Simulation summary

crystal & case & functional & remark & harm. freq. [cm-1] \\
\hline
OH-terminated amorphous SiO2 (4.1 OH nm⁻²) & band of the torsion of OH bonded to Si (mixed with the rock of CH2 bonded to C and N; the higher in wavenumber of 2 such; one mode per cell) at the reacting site after the step O-H* + SiMe3(NC4H8) → O-SiMe2(NC4H8)* + CH4, 1.5 nm² cell & rev-vdW-DF2 & such values missed their lab check in r2SCAN+rVV10; one small patch, and a learned potential made the glass; the product may have lower forms & 1096 \\